Crystal, Symmetry, System, Theory, Cell volume per atom [Å³ per atom]
C15 CaNi2, Fd-3m, +2.4% biaxial strain in the (001) plane, PET-OMAD-S (machine-learned potential), 15